Task: estimate the r2SCAN+U result for Ba2Co(OH)6 (P21/c).
Answer: average on-site force constant of Ba 112 N/m, average on-site force constant of Co 165 N/m, average on-site force constant of O 330 N/m and average on-site force constant of H 275 N/m